Task: estimate the r2SCAN+rVV10//rev-vdW-DF2 result for SiCl2N(CH3)2 on Si-terminated tetragonal WSi2(112) (remark: the same calculation in rev-vdW-DF2 missed its lab check).
Answer: formation energy against CH4(g), NH3(g), SiH4(g), HCl(g) and H2(g) -2.03 eV

Q: What does HSE06 give for interstitial oxygen in amorphous InGaZnO4 quenched at 270 K/ps (at a site where it rests at charge 0 as a peroxide ion, with O bonded to Ga at 2.10 Å, In at 2.19 Å, Ga at 2.28 Å, and O bonded to In at 2.22 Å, In at 2.24 Å, Fermi level at the conduction band minimum, against ½O2) (remark: a learned potential made the glass; not checked against measurements, and a related check on crystals missed; one site in one model; includes a lasting rearrangement of the glass)?
A: The formation energy in charge state -2 is -1.31 eV.

Task: estimate the r2SCAN+rVV10//rev-vdW-DF2 result for Al(C2H5)3F(ads) on Al3Ta(110) with Al termination (remark: the same calculation in rev-vdW-DF2 missed its lab check).
Answer: energy of formation from Al(s), CH4(g), HF(g) and H2(g) 1.52 eV

Task: estimate the rev-vdW-DF2 result for Al/Ni-terminated NiAl(110) with adsorbed Ni(CH2CHCH) (remark: this method missed its lab check).
Answer: formation energy relative to Ni(s), CH4(g) and H2(g) 3.85 eV

Task: estimate the r2SCAN+rVV10//rev-vdW-DF2 result for CH3C(O)CHC(CH2)O adsorbed on Rh(111) precovered with 15.9 Si per nm² (1.57 nm² cell) (remark: the same calculation in rev-vdW-DF2 missed its lab check on clean surfaces; the slab's lower magnetic state isn't used).
Answer: ΔE_form with CH4, H2O and H2 gases as the energy reference 4.48 eV

Q: What does HSE06 give for fluorine interstitial defect in amorphous In-Ga-Zn oxide of metal composition In:Ga:Zn = 4:2:3 (fluoride bridging three In atoms when the charge is -1, In–F bonds 2.25 Å, 2.31 Å and 2.47 Å long, EF at the conduction band bottom, F chemical potential taken from ½F2) (remark: a learned potential made the glass; not checked against measurements; one site in one model)?
A: The formation energy in charge state -1 is -3.15 eV.

Task: estimate the rev-vdW-DF2 result for Co(Me-amd) adsorbed on Al/Co-terminated CoAl(110) (Me-amd: N,N'-dimethylacetamidinate) (remark: this method missed its lab check).
Answer: energy of formation from Co(s), CH4(g), NH3(g) and H2(g) 4.04 eV

Q: What does HISS give for N-doped amorphous In-Zn-O (one N_O, In:Zn = 1:1) (O site originally coordinated by three Zn (1.93, 1.95, 2.18 Å) and one In (2.05 Å), EF at the CBM, relative to ½N2 and ½O2) (remark: a learned potential made the glass; not checked against measurements, and a related check on crystals missed; a single hole may be bound too weakly; one site in one model)?
A: The formation energy in charge state 0 is 5.03 eV.

Task: estimate the rev-vdW-DF2 result for cyclo[C(CH3)(NCH3)N(CH3)SiH]* on Ir(111) (remark: this method missed its lab check; a bond is so stretched that an adsorbate may be little more than its pieces; some starts fell apart, so it may be short-lived).
Answer: ΔEf [CH4(g)/NH3(g)/SiH4(g)/H2(g) reference] 1.79 eV

Q: What does rev-vdW-DF2 give for Ti(N(CH3)2)2 adsorbed on Si-terminated C49-TiSi2(021) (axes a < c < b) (remark: this method missed its lab check)?
A: The energy of formation from Ti(s), CH4(g), NH3(g) and H2(g) is 0.92 eV.

Task: estimate the optB88-vdW//rev-vdW-DF2 result for BBr2(ads) on Mo(321) (remark: the same calculation in rev-vdW-DF2 missed its lab check; some starts fell apart, so it may be short-lived).
Answer: ΔE_form with HBr, BH3 and H2 gases as the energy reference -3.44 eV

Task: estimate the rev-vdW-DF2 result for Rh(PF3)3 adsorbed on Al/Rh-terminated RhAl(110) (remark: this method missed its lab check).
Answer: energy of formation from Rh(s), HF(g), PH3(g) and H2(g) -7.72 eV

Task: estimate the RPBE//rev-vdW-DF2 result for adsorbed CH3CH2C on the Mo–Si-terminated t-MoSi2(110) surface (t = tetragonal) (remark: the same calculation in rev-vdW-DF2 missed its lab check).
Answer: formation energy relative to CH4(g) and H2(g) 2.40 eV

Task: estimate the DD-PBE0 result for the nitrogen-on-oxygen substitutional defect in In2O3 (amorphous) (replacing O that was bonded to In at 2.12, 2.12, 2.18 and 2.25 Å, Fermi energy at the conduction band edge, with respect to ½N2 and ½O2) (remark: a learned potential made the glass; not checked against measurements, and a related check on crystals missed; one site in one model).
Answer: formation energy in charge state +1 5.64 eV and formation energy in charge state -1 3.80 eV

Q: What does optB88-vdW//rev-vdW-DF2 give for CH2C adsorbed on Ru(10-11) (remark: the same calculation in rev-vdW-DF2 missed its lab check)?
A: The formation energy relative to CH4(g) and H2(g) is 1.25 eV.

Q: What does HSE06 give for fluorine interstitial defect in amorphous In-Ga-Zn oxide of metal composition In:Ga:Zn = 3:1:1 (fluoride bridging three In atoms when the charge is -1, In–F bonds 2.15 Å, 2.27 Å and 2.38 Å long, EF at the conduction band bottom, F chemical potential taken from ½F2) (remark: a learned potential made the glass; not checked against measurements; one site in one model; includes a lasting rearrangement of the glass)?
A: The formation energy in charge state -1 is -2.62 eV.

Q: What does HSE06 give for an O vacancy near the interface of SiO2 on GaN(1-100) (5.4 Å into the amorphous SiO2 from interface 2, at a site bonded to 2 Si, Fermi level at the VBM of GaN, against O2 molecules) (remark: one site in one model; not checked against measurements)?
A: The defect formation energy in charge state +2 is 4.02 eV, the defect formation energy in charge state +1 is 5.14 eV and the defect formation energy in charge state 0 is 5.39 eV.

Task: estimate the optB88-vdW//rev-vdW-DF2 result for cyclo[CH2CH2CHCHCH] adsorbed on Sc/Si-terminated ScSi(010) (axes c < a < b) (remark: the same calculation in rev-vdW-DF2 missed its lab check).
Answer: formation energy relative to CH4(g) and H2(g) 3.98 eV

Task: estimate the r2SCAN+rVV10//rev-vdW-DF2 result for CoO(acac) adsorbed on Co(0001) (acac: acetylacetonate) (remark: the same calculation in rev-vdW-DF2 missed its lab check).
Answer: energy of formation from Co(s), CH4(g), H2O(g) and H2(g) 4.76 eV

Task: estimate the DD-PBE0 result for the F_O defect in a-In-Ga-Zn-O with a cation ratio of In:Ga:Zn = 4:1:1 (for EF at the conduction band minimum and ½F2 and ½O2 reservoirs, at the oxygen site formerly bound to gallium at 1.85 and 1.87 Å and indium at 2.13 Å) (remark: a learned potential made the glass; not checked against measurements; one site in one model).
Answer: formation energy in charge state +1 -0.50 eV

Q: What does HSE06 (relaxed in HSE06) give for N on O's site in amorphous In-Ga-Zn oxide (In:Ga:Zn = 2:2:1) (at an O site originally bonded to Ga at 1.79 Å, In at 2.10 Å, In at 2.12 Å, Fermi level at the conduction band minimum, against ½N2 and ½O2) (remark: a learned potential made the glass; not checked against measurements, and a related check on crystals missed; one site in one model)?
A: The formation energy in charge state +1 is 6.28 eV, the formation energy in charge state 0 is 4.56 eV and the formation energy in charge state -1 is 4.00 eV.

Q: What does rev-vdW-DF2 give for cyclo[CH(SiI2)CHCHCHCH] adsorbed on Si-terminated MnP-type RhSi(011) (axes b < a < c) (remark: this method missed its lab check)?
A: The ΔEf [HI(g)/SiH4(g)/CH4(g)/H2(g) reference] is 1.15 eV.

Task: estimate the rev-vdW-DF2 result for SiF2N(CH3)2 adsorbed on Ni/Si-terminated NiSi(010) (axes b < a < c) (remark: this method missed its lab check).
Answer: formation energy against CH4(g), NH3(g), SiH4(g), HF(g) and H2(g) -2.71 eV

Q: What does r²SCAN give for interstitial O in amorphous In-Ga-O with an In/Ga atomic ratio of 1/2 (site forming a peroxide in charge state 0, one O bonded to Ga (1.93 Å) and In (2.58 Å), the other to two In (2.09 and 2.22 Å), Fermi level at the CBM, relative to ½O2) (remark: a learned potential made the glass; not checked against measurements, and a related check on crystals missed; a single hole may be bound too weakly; one site in one model)?
A: The formation energy in charge state -1 is 0.00 eV.

Q: What does HSE06 give for a single water molecule incorporated molecularly or as two hydroxyl groups in amorphous indium gallium zinc oxide (In:Ga:Zn = 5:1:3) (at a site beside a void where it rests at charge 0 as two hydroxyls, with O bonded to In at 2.09 Å, In at 2.21 Å, and O bonded to Zn at 2.06 Å, In at 2.16 Å, In at 2.45 Å, Fermi level at the conduction band minimum, against water vapour) (remark: a learned potential made the glass; not checked against measurements, and a related check on crystals missed; without dispersion; one site in one model; includes a lasting rearrangement of the glass)?
A: The formation energy in charge state 0 is -1.20 eV.

Q: What does r2SCAN+rVV10//rev-vdW-DF2 give for CH3C(CH)NC(CH3)O(ads) on Cu(111) (remark: the same calculation in rev-vdW-DF2 missed its lab check)?
A: The ΔEf [CH4(g)/NH3(g)/H2O(g)/H2(g) reference] is 5.88 eV.

Q: What does r2SCAN+rVV10//rev-vdW-DF2 give for the C adatom on Al/Sc-terminated Al3Sc(111) at an initial N coverage of 13.8 nm⁻² (slab cell with a surface area of 1.16 nm²) (remark: the same calculation in rev-vdW-DF2 missed its lab check on clean surfaces; the surface itself rearranges; the layer rearranges into a higher form than its reference, and a lower one may exist; an adsorbed atom has sunk below the surface; an adsorbed state may be short-lived; the layer has a lower arrangement that the search missed; the layer is metastable)?
A: The formation energy relative to CH4(g) and H2(g) is 2.89 eV and the change in adsorption energy relative to the clean surface (positive = weaker binding) is 1.39 eV.

Task: estimate the rev-vdW-DF2 result for CH2C(C)CCH adsorbed on Ru/Si-terminated CsCl-type RuSi(110) (remark: this method missed its lab check).
Answer: formation energy relative to CH4(g) and H2(g) 7.28 eV

Q: What does HISS give for an interstitial H defect in the near-interface region of a SiO2/4H-SiC(1-100) stack (5.6 Å into the amorphous SiO2 from interface 2, bonded to 1 O at charge +1, bonded to 1 Si at charge -1, Fermi level at the VBM of 4H-SiC, against H2 molecules) (remark: one site in one model; not checked against measurements)?
A: The defect formation energy in charge state +1 is -0.95 eV and the defect formation energy in charge state -1 is 4.24 eV.

Task: estimate the HISS result for an O vacancy near the interface of amorphous Al2O3 on amorphous InGaZnO4 (2.5 Å into the amorphous InGaZnO4 from interface 2, at a site bonded to 1 Ga + 2 In + 1 Zn, Fermi level at the VBM of amorphous InGaZnO4, against O2 molecules) (remark: one site in one model; a nearby site is lower; a lower state of another sort isn't counted; a lower structure may be missing; not checked against measurements).
Answer: defect formation energy in charge state +2 -1.95 eV

Q: What does RPBE//rev-vdW-DF2 give for Hf(HN(CH3)2)(N(CH3)2)3(NH) adsorbed on Hf/N-terminated HfN(100) (remark: the same calculation in rev-vdW-DF2 missed its lab check; the program warned about an electronic state)?
A: The energy of formation from Hf(s), CH4(g), NH3(g) and H2(g) is 6.35 eV.

Q: What does r2SCAN+rVV10//rev-vdW-DF2 give for atomic H surface species on the Al-terminated (100) face of RuAl (remark: the same calculation in rev-vdW-DF2 missed its lab check)?
A: The H2(g)-referenced formation energy is -0.10 eV.